DFT results

When Mo3MnC in P4/nmm is calculated with r²SCAN, the largest local moment is 2.94 μ_B, the μ0M is 0.00 T, the spin polarization ratio at the Fermi energy (absolute value) is 0.00 % and the min(E_non-FM) − EFM is -198 meV per magnetic atom. We ran r2SCAN+rVV10 on Cu2FeAlTe4 in P-4m2 and found that its largest local moment is 3.40 μ_B, its μ0M is 0.00 T and its min(E_non-FM) − EFM is -324 meV per magnetic atom. When IrLiNdO6Pb in P21 is calculated with r²SCAN (remark: 4f moments left out), the largest local moment is 1.01 μ_B, the μ0M is 0.00 T and the min(E_non-FM) − EFM is -54 meV per magnetic atom. We ran r²SCAN on KSrNbMoO6 in Fddd and found that its largest local moment is 0.73 μ_B, its μ0M is 0.00 T, its spin polarization ratio at the Fermi energy (absolute value) is 0.00 % and its min(E_non-FM) − EFM is -38 meV per magnetic atom. When the Ca-Fe-Al compound CaFeAl2 in Cmcm is calculated with r²SCAN, the largest local moment is 2.35 μ_B, the μ0M is 0.32 T, the spin polarization ratio at the Fermi energy (absolute value) is 16 % and the min(E_non-FM) − EFM is 5 meV per magnetic atom. We ran r²SCAN on iron tin germanide (Fe3Sn6Ge) in C2/m and found that its largest local moment is 2.40 μ_B, its μ0M is 0.13 T and its spin polarization ratio at the Fermi energy (absolute value) is 1 %. When the Ti-Nb-Mn-Zn compound TiNb2Mn4Zn in P4/mmm is calculated with r²SCAN, the largest local moment is 3.20 μ_B, the μ0M is 0.00 T and the spin polarization ratio at the Fermi energy (absolute value) is 0.00 %. When Sr4CoFeN4 in P21/m is calculated with r²SCAN, the largest local moment is 2.10 μ_B, the μ0M is 0.00 T and the min(E_non-FM) − EFM is -193 meV per magnetic atom. When zinc nickel oxide (Zn3NiO4) in Cm is calculated with r2SCAN+U, the largest local moment is 1.64 μ_B, the μ0M is 0.00 T and the min(E_non-FM) − EFM is -20 meV per magnetic atom. We ran r²SCAN on CuIrO3 in P-1 and found that its largest local moment is 0.57 μ_B, its μ0M is 0.01 T, its spin polarization ratio at the Fermi energy (absolute value) is 5 % and its min(E_non-FM) − EFM is -53 meV per magnetic atom. When Cr2CAs in P63/mmc is calculated with r²SCAN, the largest local moment is 2.02 μ_B, the μ0M is 0.00 T, the spin polarization ratio at the Fermi energy (absolute value) is 0.00 % and the min(E_non-FM) − EFM is -146.7 meV per magnetic atom. We ran r²SCAN on Co4Fe4Si4Ti3V in Fm-3m (remark: the magnetic order is undecided) and found that its largest local moment is 1.15 μ_B, its μ0M is 0.00 T, its spin polarization ratio at the Fermi energy (absolute value) is 0.00 % and its min(E_non-FM) − EFM is -2 meV per magnetic atom. We ran r2SCAN+U on F5GeLaMnSr2 in P63mc and found that its largest local moment is 3.96 μ_B, its μ0M is 0.00 T and its min(E_non-FM) − EFM is -61 meV per magnetic atom. When yttrium cobalt carbide (YCoC) in P42/mmc is calculated with r²SCAN, the largest local moment is 1.38 μ_B, the μ0M is 0.00 T, the spin polarization ratio at the Fermi energy (absolute value) is 0.00 % and the min(E_non-FM) − EFM is -67 meV per magnetic atom. We ran r²SCAN on iron cobalt aluminum germanide (Fe4CoAl4Ge) in P4/m and found that its largest local moment is 1.95 μ_B, its μ0M is 0.00 T and its spin polarization ratio at the Fermi energy (absolute value) is 0.00 %. When AsFeOSr in I-4m2 is calculated with r²SCAN, the largest local moment is 3.50 μ_B, the μ0M is 0.00 T, the spin polarization ratio at the Fermi energy (absolute value) is 0.00 % and the min(E_non-FM) − EFM is -254 meV per magnetic atom.